Computed values

At the transition-state theory on r²SCAN+rVV10 level, the reaction TiCl4 → TiCl3* + Cl* (dissociative adsorption) on bare InP(110) (1.47 nm² cell) (remark: this method missed its lab check on barriers) shows a log10 of the rate constant of crossing the barrier in s⁻¹ (from the adsorbed state, 100 °C) of 10.2, a log10 of the rate constant of crossing the barrier in s⁻¹ (from the adsorbed state, 200 °C) of 10.8, a log10 of the rate constant of crossing the barrier in s⁻¹ (from the adsorbed state, 300 °C) of 11.1 and a log10 of the rate constant of crossing the barrier in s⁻¹ (from the adsorbed state, 400 °C) of 11.4.
According to transition-state theory on r²SCAN+rVV10, the ligand transfer F* + AlCl(CH3)2 → CH3* + AlFCl(CH3), which hands CH3 to a top Al atom (originally bonded to 2 O and 2 F; already with 2 CH3 in place of as many F) on F-terminated α-Al2O3(0001) (10.2 F/nm²) (1.37 nm² supercell) (remark: this method missed its lab check on barriers; a lower path may exist; the barrier may be largely the molecule's release from another site; the products lie above the transition state; the starting surface has a lower form) has a log10 of the rate constant of crossing the barrier in s⁻¹ (from the adsorbed state, 150 °C) of -20.7, a log10 of the rate constant of crossing the barrier in s⁻¹ (from the adsorbed state, 250 °C) of -14.5 and a log10 of the rate constant of crossing the barrier in s⁻¹ (from the adsorbed state, 350 °C) of -10.3.
At the transition-state theory on HSE06-D3(BJ)//r²SCAN+rVV10 level, the reaction H2O → OH* + H* (dissociative adsorption) on bare monoclinic HfO2(-111) (1.31 nm² cell) (remark: r2SCAN+rVV10 missed its lab check on barriers; a lower path may exist) shows a log10 of the rate constant of crossing the barrier in s⁻¹ (from the adsorbed state, 100 °C) of 9.2, a log10 of the rate constant of crossing the barrier in s⁻¹ (from the adsorbed state, 200 °C) of 10.0, a log10 of the rate constant of crossing the barrier in s⁻¹ (from the adsorbed state, 300 °C) of 10.5 and a log10 of the rate constant of crossing the barrier in s⁻¹ (from the adsorbed state, 400 °C) of 10.9.
According to transition-state theory on HSE06-D3(BJ)//r²SCAN+rVV10, the etch step (*O)Si(OH)3 + H2O(g) + H2O(g) → *OH + H2O(g) + Si(OH)4(g) (H2O breaking the last Si-O back bond, with a second H2O as the proton's relay; once the site has reacted with 2 H2O) on a-SiO2 with a free-OH surface coverage of 1.4 groups/nm² (at the Si atom initially coordinated to four O atoms at 1.62, 1.63, 1.63 and 1.64 Å, breaking the 1.64 Å bond, 1.45 nm² supercell) (remark: r2SCAN+rVV10 missed its lab check on barriers; a higher saddle may lie on the way; one patch of a glass that a learned potential made; one site of one small amorphous model; the barrier may be largely the molecule's release from another site; the products lie above the transition state; the surface is metastable, as it has a lower form) has a log10 of the rate constant of crossing the barrier in s⁻¹ (from the adsorbed state, 25 °C) of -25.4, a log10 of the rate constant of crossing the barrier in s⁻¹ (from the adsorbed state, 250 °C) of -8.8 and a log10 of the rate constant of crossing the barrier in s⁻¹ (from the adsorbed state, 600 °C) of 0.0.
According to transition-state theory on HSE06-D3(BJ)//r²SCAN+rVV10, the ligand transfer O* + PF5 → O-PF4* + F*, which hands F to a top Zn atom (originally bonded to 3 O) on bare wurtzite ZnO(10-10) (1.34 nm² cell) (remark: not checked against measurements) has a log10 of the rate constant of crossing the barrier in s⁻¹ (from the adsorbed state, 150 °C) of 6.8, a log10 of the rate constant of crossing the barrier in s⁻¹ (from the adsorbed state, 250 °C) of 8.0 and a log10 of the rate constant of crossing the barrier in s⁻¹ (from the adsorbed state, 350 °C) of 8.8.
At the transition-state theory on r²SCAN+rVV10 level, the reaction N-H* + GeH4 → N-GeH3* + H2 (first ligand exchange) on β-Si3N4(0001) with 6.0 NH2 and 6.0 NH per nm² (1.50 nm² cell) (remark: this method missed its lab check on barriers) shows a log10 of the rate constant of crossing the barrier in s⁻¹ (from the adsorbed state, 300 °C) of -4.4 and a log10 of the rate constant of crossing the barrier in s⁻¹ (from the adsorbed state, 400 °C) of -2.1.
At the transition-state theory on r²SCAN+rVV10 level, the reaction O-H* + ZrCp(NMe2)3 → O-Zr(C5H5)(NMe2)2* + HNMe2 (first ligand exchange) on hydroxylated β-Ga2O3(010), with 5.8 terminal OH and 5.8 bridging OH per nm² (1.37 nm² cell) (remark: this method missed its lab check on barriers; a barrierless path may exist; a lower path may exist) shows a log10 of the rate constant of crossing the barrier in s⁻¹ (from the adsorbed state, 100 °C) of 10.2, a log10 of the rate constant of crossing the barrier in s⁻¹ (from the adsorbed state, 200 °C) of 10.5, a log10 of the rate constant of crossing the barrier in s⁻¹ (from the adsorbed state, 300 °C) of 10.7 and a log10 of the rate constant of crossing the barrier in s⁻¹ (from the adsorbed state, 400 °C) of 10.9.
According to transition-state theory on rev-vdW-DF2//r²SCAN+rVV10, the etch step (*GeH)(*Si)2Si(OH) + H2O(g) + H2O(g) → (*GeH)(*Si)Si(OH)2 + *SiH + H2O(g) (H2O breaking the Si-Si back bond, with a second H2O as the proton's relay) on Si0.5Ge0.5(100), with OH on each dimer's Si and H on its Ge, on alternate sides of the row (at the Si that starts bonded to O at 1.66, Si at 2.35, Si at 2.36 and Ge at 2.47 Å, whose 2.36 Å bond breaks, 1.22 nm² cell) (remark: r2SCAN+rVV10 missed its lab check on barriers; one random arrangement of the alloy) has a log10 of the rate constant of crossing the barrier in s⁻¹ (from the adsorbed state, 25 °C) of -16.7, a log10 of the rate constant of crossing the barrier in s⁻¹ (from the adsorbed state, 250 °C) of -5.1 and a log10 of the rate constant of crossing the barrier in s⁻¹ (from the adsorbed state, 600 °C) of 1.1.
At the transition-state theory on rev-vdW-DF2//r²SCAN+rVV10 level, the reaction Ge-H* + ZrCp(NMe2)3 → Ge-Zr(C5H5)(NMe2)2* + HNMe2 (ligand exchange on a hydrogen-ended surface) on Ge(100)-2×1 with both atoms of every dimer capped by a single H (1.28 nm² supercell) (remark: not checked against measurements; a lower path may exist) shows a log10 of the rate constant of crossing the barrier in s⁻¹ (from the adsorbed state, 100 °C) of 10.7, a log10 of the rate constant of crossing the barrier in s⁻¹ (from the adsorbed state, 200 °C) of 11.1, a log10 of the rate constant of crossing the barrier in s⁻¹ (from the adsorbed state, 300 °C) of 11.4 and a log10 of the rate constant of crossing the barrier in s⁻¹ (from the adsorbed state, 400 °C) of 11.6.
At the transition-state theory on HSE06-D3(BJ)//r²SCAN+rVV10 with a ωB97M-V cluster correction level, the reaction Si3H8(g) + H* → Si2H5* + SiH4(g) (exchange with a surface group; the molecule's Si atom gives one of its own H atoms to the leaving group, and takes the surface's) at a surface Si atom on hydrogen-terminated Si(111) surface (cell area 1.15 nm²) (remark: not checked against measurements) shows a log10 of the rate constant of crossing the barrier in s⁻¹ (from the adsorbed state, 800 °C) of 4.4 and a log10 of the rate constant of crossing the barrier in s⁻¹ (from the adsorbed state, 1000 °C) of 5.6.
At the transition-state theory on rev-vdW-DF2//r²SCAN+rVV10 level, the ligand transfer F* + Hacac → acac* + HF, which hands acac to the added Hf atom (originally bonded to 6 F) on HfF4(100) slab with one more HfF4 unit (1.52 nm² supercell) (remark: r2SCAN+rVV10 missed its lab check on barriers; a higher saddle may lie on the way; a lower path may exist) shows a log10 of the rate constant of crossing the barrier in s⁻¹ (from the adsorbed state, 150 °C) of -5.7, a log10 of the rate constant of crossing the barrier in s⁻¹ (from the adsorbed state, 250 °C) of -2.1 and a log10 of the rate constant of crossing the barrier in s⁻¹ (from the adsorbed state, 350 °C) of 0.3.
According to transition-state theory on HSE06-D3(BJ)//r²SCAN+rVV10, the reaction O-H* + Zr(OMe)4 → O-Zr(OMe)3* + MeOH (first ligand exchange) on hydroxylated monoclinic ZrO2(-111), with 4.5 bridging OH per nm² (1.33 nm² cell) (remark: r2SCAN+rVV10 missed its lab check on barriers; the products lie above the transition state) has a log10 of the rate constant of crossing the barrier in s⁻¹ (from the adsorbed state, 100 °C) of 3.8, a log10 of the rate constant of crossing the barrier in s⁻¹ (from the adsorbed state, 200 °C) of 5.5, a log10 of the rate constant of crossing the barrier in s⁻¹ (from the adsorbed state, 300 °C) of 6.6 and a log10 of the rate constant of crossing the barrier in s⁻¹ (from the adsorbed state, 400 °C) of 7.4.
According to transition-state theory on r²SCAN+rVV10, the ligand transfer F* + AlCl2(CH3) → Cl* + AlFCl(CH3), which hands Cl to a top La atom (originally bonded to 9 F) on (0001) LaF3 (1.33 nm² supercell) (remark: this method missed its lab check on barriers; a higher saddle may lie on the way; a lower path may exist; other bonds change too; the products lie above the transition state) has a log10 of the rate constant of crossing the barrier in s⁻¹ (from the adsorbed state, 150 °C) of 1.9, a log10 of the rate constant of crossing the barrier in s⁻¹ (from the adsorbed state, 250 °C) of 3.9 and a log10 of the rate constant of crossing the barrier in s⁻¹ (from the adsorbed state, 350 °C) of 5.2.
According to transition-state theory on HSE06-D3(BJ)//r²SCAN+rVV10, the reaction PH2* → PH* + H* (decomposition of an adsorbed fragment; the group's H moves to a surface C atom that is two bonds from its site) at two neighbouring top atoms (C-PH2 and bare C) on otherwise H-covered diamond(111) (0.88 nm² cell) (remark: r2SCAN+rVV10 missed its lab check on barriers) has a log10 of the rate constant of crossing the barrier in s⁻¹ (700 °C) of 11.3, a log10 of the rate constant of crossing the barrier in s⁻¹ (900 °C) of 11.6 and a log10 of the rate constant of crossing the barrier in s⁻¹ (1100 °C) of 11.8.
At the transition-state theory on r²SCAN+rVV10 level, the reaction AsH2C(CH3)3(g) + CH3* → AsHC(CH3)3* + CH4(g) (exchange with a surface group; the molecule's H atom bonds to the surface group's C atom, and the rest of the molecule stays on the surface) at a surface Ga atom on otherwise bare GaSb(110) (neighbouring Sb site occupied by H, cell area 1.58 nm²) (remark: not checked against measurements) shows a log10 of the rate constant of crossing the barrier in s⁻¹ (from the adsorbed state, 400 °C) of 3.5, a log10 of the rate constant of crossing the barrier in s⁻¹ (from the adsorbed state, 550 °C) of 5.1 and a log10 of the rate constant of crossing the barrier in s⁻¹ (from the adsorbed state, 700 °C) of 6.2.
According to transition-state theory on rev-vdW-DF2//r²SCAN+rVV10, the reaction (O)2Ti(NMe2)2* + H2O → (O)2Ti(NMe2)(OH)* + HNMe2 (co-reactant's ligand exchange; following O-H* + Ti(NMe2)4 → O-Ti(NMe2)3* + HNMe2 and then O-H* + O-Ti(NMe2)3* → (O)2Ti(NMe2)2* + HNMe2; the grafted Ti is bonded to two O of the surface) on hydroxylated anatase TiO2(001) surface with a terminal OH density of 4.7 nm⁻² (1.28 nm² supercell) (remark: r2SCAN+rVV10 missed its lab check on barriers; other bonds change too; the starting fragment isn't quite the equation's) has a log10 of the rate constant of crossing the barrier in s⁻¹ (from the adsorbed state, 100 °C) of 2.5, a log10 of the rate constant of crossing the barrier in s⁻¹ (from the adsorbed state, 200 °C) of 4.6, a log10 of the rate constant of crossing the barrier in s⁻¹ (from the adsorbed state, 300 °C) of 5.9 and a log10 of the rate constant of crossing the barrier in s⁻¹ (from the adsorbed state, 400 °C) of 6.8.